First-principles data

compound	symmetry	case	functional	result
barium indium germanide (Ba₂In₇Ge)	P4mm, #99	spin-orbit: if heavy	r2SCAN	electrical resistivity of a square nanowire 8 nm wide at 300 K (r2SCAN, with any SOC correction) 51.2 μΩ-cm
Sc3As2S	Immm	-	r2SCAN	electrical resistivity of a square nanowire 8 nm wide at 300 K (r2SCAN, with any SOC correction) 30.1 μΩ-cm; Drude relaxation time at 300 K (r2SCAN, with any spin-orbit correction) 16.2 fs; electrical resistivity due to phonon scattering at 77 K in the Ziman approximation, using r2SCAN with any correction for spin-orbit interaction 1.63 μΩ-cm; Drude plasma frequency from r2SCAN, SOC-corrected where applicable 4.25 eV; d ln ρe-ph/dT at T = 300 K (r2SCAN, SOC-corrected where applicable) 0.389 % per K; r2SCAN electrical resistivity anisotropy ratio (max/min, including any SOC correction) 1.05
Sr2CuGa7	P4mm	spin-orbit: if heavy	r2SCAN	electrical resistivity of a square nanowire 8 nm wide at 300 K (r2SCAN, with any SOC correction) 29.7 μΩ-cm
La3As2S	Immm	-	r2SCAN	electrical resistivity of a square nanowire 8 nm wide at 300 K (r2SCAN, with any SOC correction) 42.9 μΩ-cm; Drude relaxation time at 300 K (r2SCAN, with any spin-orbit correction) 16.7 fs; electrical resistivity due to phonon scattering at 77 K in the Ziman approximation, using r2SCAN with any correction for spin-orbit interaction 3.42 μΩ-cm; Drude plasma frequency from r2SCAN, SOC-corrected where applicable 3.66 eV; d ln ρe-ph/dT at T = 300 K (r2SCAN, SOC-corrected where applicable) 0.360 % per K; r2SCAN electrical resistivity anisotropy ratio (max/min, including any SOC correction) 1.05
Sc-Rh-Zn compound Sc₃Rh₄Zn	R3̄m, #166	-	r2SCAN	electrical resistivity of a square nanowire 8 nm wide at 300 K (r2SCAN, with any SOC correction) 27.3 μΩ-cm; Drude relaxation time at 300 K (r2SCAN, with any spin-orbit correction) 35.5 fs; electrical resistivity due to phonon scattering at 77 K in the Ziman approximation, using r2SCAN with any correction for spin-orbit interaction 0.97 μΩ-cm; Drude plasma frequency from r2SCAN, SOC-corrected where applicable 4.54 eV; d ln ρe-ph/dT at T = 300 K (r2SCAN, SOC-corrected where applicable) 0.368 % per K; r2SCAN electrical resistivity anisotropy ratio (max/min, including any SOC correction) 1.03
niobium molybdenum carbide (NbMo₂C₂)	R3̄m, #166	-	r2SCAN	electrical resistivity of a square nanowire 8 nm wide at 300 K (r2SCAN, with any SOC correction) 30.1 μΩ-cm; Drude relaxation time at 300 K (r2SCAN, with any spin-orbit correction) 5.5 fs; electrical resistivity due to phonon scattering at 77 K in the Ziman approximation, using r2SCAN with any correction for spin-orbit interaction 3.31 μΩ-cm; Drude plasma frequency from r2SCAN, SOC-corrected where applicable 5.88 eV; d ln ρe-ph/dT at T = 300 K (r2SCAN, SOC-corrected where applicable) 0.401 % per K; r2SCAN electrical resistivity anisotropy ratio (max/min, including any SOC correction) 1.58
Y-Mg-Rh compound Y₄Mg₃Rh₂	P2/m, #10	-	r2SCAN	electrical resistivity of a square nanowire 8 nm wide at 300 K (r2SCAN, with any SOC correction) 51.6 μΩ-cm; Drude relaxation time at 300 K (r2SCAN, with any spin-orbit correction) 9.9 fs; Ziman resistivity ρe-ph at T = 77 K 9.32 μΩ-cm; Drude plasma frequency from r2SCAN, SOC-corrected where applicable 3.14 eV; d ln ρe-ph/dT at T = 300 K (r2SCAN, SOC-corrected where applicable) 0.352 % per K; r2SCAN electrical resistivity anisotropy ratio (max/min, including any SOC correction) 1.56
lanthanum nickel silicide (La₂Ni₂Si)	Immm, #71	-	r2SCAN	electrical resistivity of a square nanowire 8 nm wide at 300 K (r2SCAN, with any SOC correction) 84.3 μΩ-cm; Drude relaxation time at 300 K (r2SCAN, with any spin-orbit correction) 5.1 fs; electrical resistivity due to phonon scattering at 77 K in the Ziman approximation, using r2SCAN with any correction for spin-orbit interaction 23.70 μΩ-cm; Drude plasma frequency from r2SCAN, SOC-corrected where applicable 2.92 eV; relative temperature coefficient of the electron-phonon resistivity, d(ln ρ)/dT, at 300 K 0.345 % per K; r2SCAN electrical resistivity anisotropy ratio (max/min, including any SOC correction) 2.34
vanadium cobalt boride (VCoB₃)	Cmcm, #63	-	r2SCAN	electrical resistivity of a square nanowire 8 nm wide at 300 K (r2SCAN, with any SOC correction) 25.6 μΩ-cm; Drude relaxation time at 300 K (r2SCAN, with any spin-orbit correction) 23.9 fs; electrical resistivity due to phonon scattering at 77 K in the Ziman approximation, using r2SCAN with any correction for spin-orbit interaction 0.69 μΩ-cm; Drude plasma frequency from r2SCAN, SOC-corrected where applicable 3.62 eV; d ln ρe-ph/dT at T = 300 K (r2SCAN, SOC-corrected where applicable) 0.486 % per K; r2SCAN electrical resistivity anisotropy ratio (max/min, including any SOC correction) 2.06
In4AsSe3	I4/mmm	-	r2SCAN	electrical resistivity of a square nanowire 8 nm wide at 300 K (r2SCAN, with any SOC correction) 35.8 μΩ-cm; Drude relaxation time at 300 K (r2SCAN, with any spin-orbit correction) 5.0 fs; electrical resistivity due to phonon scattering at 77 K in the Ziman approximation, using r2SCAN with any correction for spin-orbit interaction 5.17 μΩ-cm; Drude plasma frequency from r2SCAN, SOC-corrected where applicable 6.20 eV; d ln ρe-ph/dT at T = 300 K (r2SCAN, SOC-corrected where applicable) 0.345 % per K; electrical resistivity anisotropy ratio (max/min) 1.15
Sr3ZnIn	P21/m	spin-orbit: if heavy	r2SCAN	electrical resistivity of a square nanowire 8 nm wide at 300 K (r2SCAN, with any SOC correction) 57.9 μΩ-cm
Ag-Cd compound AgCd₇	P6̄m2, #187	spin-orbit: if heavy	r2SCAN	electrical resistivity of a square nanowire 8 nm wide at 300 K (r2SCAN, with any SOC correction) 19.0 μΩ-cm
scandium titanium nitride (ScTi₂N₃)	C2/m, #12	spin-orbit: if heavy	r2SCAN	electrical resistivity of a square nanowire 8 nm wide at 300 K (r2SCAN, with any SOC correction) 34.3 μΩ-cm
Al₂Ti₅C₃ MAX phase	-	-	r2SCAN	electrical resistivity of a square nanowire 8 nm wide at 300 K (r2SCAN, with any SOC correction) 20.0 μΩ-cm; Drude relaxation time at 300 K (r2SCAN, with any spin-orbit correction) 26.3 fs; electrical resistivity due to phonon scattering at 77 K in the Ziman approximation, using r2SCAN with any correction for spin-orbit interaction 0.94 μΩ-cm; Drude plasma frequency from r2SCAN, SOC-corrected where applicable 3.45 eV; d ln ρe-ph/dT at T = 300 K (r2SCAN, SOC-corrected where applicable) 0.453 % per K; electrical resistivity anisotropy ratio (max/min) 7.07
titanium vanadium carbide (Ti₃VC₄)	Cmmm, #65	-	r2SCAN	electrical resistivity of a square nanowire 8 nm wide at 300 K (r2SCAN, with any SOC correction) 28.2 μΩ-cm; electron mean free time in the Drude model at 300 K 9.1 fs; electrical resistivity due to phonon scattering at 77 K in the Ziman approximation, using r2SCAN with any correction for spin-orbit interaction 1.81 μΩ-cm; plasma energy ħω_p (r2SCAN) 4.65 eV; d ln ρe-ph/dT at T = 300 K (r2SCAN, SOC-corrected where applicable) 0.469 % per K; r2SCAN electrical resistivity anisotropy ratio (max/min, including any SOC correction) 1.29
scandium zirconium nitride (Sc₂ZrN₃)	Immm, #71	-	r2SCAN	electrical resistivity of a square nanowire 8 nm wide at 300 K (r2SCAN, with any SOC correction) 22.3 μΩ-cm; Drude relaxation time at 300 K (r2SCAN, with any spin-orbit correction) 13.8 fs; electrical resistivity due to phonon scattering at 77 K in the Ziman approximation, using r2SCAN with any correction for spin-orbit interaction 0.42 μΩ-cm; Drude plasma frequency from r2SCAN, SOC-corrected where applicable 5.62 eV; relative temperature coefficient of the electron-phonon resistivity, d(ln ρ)/dT, at 300 K 0.514 % per K; r2SCAN electrical resistivity anisotropy ratio (max/min, including any SOC correction) 1.13
Ni-Zn-Al compound NiZnAl₄	I4₁/amd, #141	-	r2SCAN	electrical resistivity of a square nanowire 8 nm wide at 300 K (r2SCAN, with any SOC correction) 16.6 μΩ-cm; Drude relaxation time at 300 K (r2SCAN, with any spin-orbit correction) 15.2 fs; electrical resistivity due to phonon scattering at 77 K in the Ziman approximation, using r2SCAN with any correction for spin-orbit interaction 0.64 μΩ-cm; Drude plasma frequency from r2SCAN, SOC-corrected where applicable 7.06 eV; d ln ρe-ph/dT at T = 300 K (r2SCAN, SOC-corrected where applicable) 0.399 % per K; r2SCAN electrical resistivity anisotropy ratio (max/min, including any SOC correction) 1.14
yttrium zirconium nitride (Y₂ZrN₃)	P3̄m1, #164	-	r2SCAN	electrical resistivity of a square nanowire 8 nm wide at 300 K (r2SCAN, with any SOC correction) 36.0 μΩ-cm; Drude relaxation time at 300 K (r2SCAN, with any spin-orbit correction) 10.6 fs; Ziman resistivity ρe-ph at T = 77 K 1.32 μΩ-cm; Drude plasma frequency from r2SCAN, SOC-corrected where applicable 4.68 eV; d ln ρe-ph/dT at T = 300 K (r2SCAN, SOC-corrected where applicable) 0.464 % per K; r2SCAN electrical resistivity anisotropy ratio (max/min, including any SOC correction) 1.86
barium yttrium oxide (Ba₅YO₆)	C2/m, #12	-	r2SCAN	electrical resistivity of a square nanowire 8 nm wide at 300 K (r2SCAN, with any SOC correction) 91.1 μΩ-cm; Drude relaxation time at 300 K (r2SCAN, with any spin-orbit correction) 13.0 fs; Ziman resistivity ρe-ph at T = 77 K 7.97 μΩ-cm; Drude plasma frequency from r2SCAN, SOC-corrected where applicable 2.55 eV; d ln ρe-ph/dT at T = 300 K (r2SCAN, SOC-corrected where applicable) 0.382 % per K; r2SCAN electrical resistivity anisotropy ratio (max/min, including any SOC correction) 2.14
Ho-In compound HoIn₃	Pm3̄m, #221	-	r2SCAN	electrical resistivity of a square nanowire 8 nm wide at 300 K (r2SCAN, with any SOC correction) 28.1 μΩ-cm; Drude relaxation time at 300 K (r2SCAN, with any spin-orbit correction) 8.8 fs; Ziman resistivity ρe-ph at T = 77 K 2.63 μΩ-cm; Drude plasma frequency from r2SCAN, SOC-corrected where applicable 6.60 eV; d ln ρe-ph/dT at T = 300 K (r2SCAN, SOC-corrected where applicable) 0.344 % per K; r2SCAN electrical resistivity anisotropy ratio (max/min, including any SOC correction) 1.00
zirconium germanide (ZrGe₂)	Cmcm, #63	-	r2SCAN	electrical resistivity of a square nanowire 8 nm wide at 300 K (r2SCAN, with any SOC correction) 41.2 μΩ-cm; Drude relaxation time at 300 K (r2SCAN, with any spin-orbit correction) 14.3 fs; electrical resistivity due to phonon scattering at 77 K in the Ziman approximation, using r2SCAN with any correction for spin-orbit interaction 3.52 μΩ-cm; Drude plasma frequency from r2SCAN, SOC-corrected where applicable 3.57 eV; relative temperature coefficient of the electron-phonon resistivity, d(ln ρ)/dT, at 300 K 0.371 % per K; r2SCAN electrical resistivity anisotropy ratio (max/min, including any SOC correction) 3.79
FeB-type ZrGe	-	-	r2SCAN	electrical resistivity of a square nanowire 8 nm wide at 300 K (r2SCAN, with any SOC correction) 69.9 μΩ-cm; electron mean free time in the Drude model at 300 K 32.1 fs; electrical resistivity due to phonon scattering at 77 K in the Ziman approximation, using r2SCAN with any correction for spin-orbit interaction 3.69 μΩ-cm; plasma energy ħω_p (r2SCAN) 2.37 eV; d ln ρe-ph/dT at T = 300 K (r2SCAN, SOC-corrected where applicable) 0.370 % per K; r2SCAN electrical resistivity anisotropy ratio (max/min, including any SOC correction) 1.14
strontium palladium germanide (SrPd₅Ge₂)	Immm, #71	-	r2SCAN	electrical resistivity of a square nanowire 8 nm wide at 300 K (r2SCAN, with any SOC correction) 20.0 μΩ-cm; Drude relaxation time at 300 K (r2SCAN, with any spin-orbit correction) 12.5 fs; electrical resistivity due to phonon scattering at 77 K in the Ziman approximation, using r2SCAN with any correction for spin-orbit interaction 4.48 μΩ-cm; Drude plasma frequency from r2SCAN, SOC-corrected where applicable 4.13 eV; d ln ρe-ph/dT at T = 300 K (r2SCAN, SOC-corrected where applicable) 0.349 % per K; r2SCAN electrical resistivity anisotropy ratio (max/min, including any SOC correction) 3.16
Sr2Ag12Al5	R-3m	-	r2SCAN	electrical resistivity of a square nanowire 8 nm wide at 300 K (r2SCAN, with any SOC correction) 43.9 μΩ-cm; Drude relaxation time at 300 K (r2SCAN, with any spin-orbit correction) 16.8 fs; electrical resistivity due to phonon scattering at 77 K in the Ziman approximation, using r2SCAN with any correction for spin-orbit interaction 3.10 μΩ-cm; Drude plasma frequency from r2SCAN, SOC-corrected where applicable 4.09 eV; d ln ρe-ph/dT at T = 300 K (r2SCAN, SOC-corrected where applicable) 0.357 % per K; r2SCAN electrical resistivity anisotropy ratio (max/min, including any SOC correction) 1.18